Calculated properties

- Mo5Ge3 in I4/mcm: r2SCAN meta-GGA cell volume per atom 15.0 Å³ per atom
- RuRh2CoAl4 in P4mm, -1.5% biaxial strain in the (001) plane: r2SCAN meta-GGA cell volume per atom 12.5 Å³ per atom